Simulation summary

When CeCrB$_{4}$ in Pbam is calculated with r2SCAN+DMFT at 600 K with a fixed double counting and no 4f levels on trivalent Ce, the share of the density of states projected onto magnetic ions at the poorer gap edge in dynamical mean-field theory (0 if there is no gap or a wide band sets it) is 0.00 % and the mean long-time local moment on chromium in dynamical mean-field theory is 0.40 Bohr magnetons.